Computed values

Pd₅Au (space group Cmmm) by EAM (force field) (remark: without LO-TO splitting) => highest-frequency Γ mode without LO–TO splitting 198 cm^-1
Pb₃S₂Te (space group C2/c) by PBEsol (remark: doubtful) => average electron effective mass 0.13 mₑ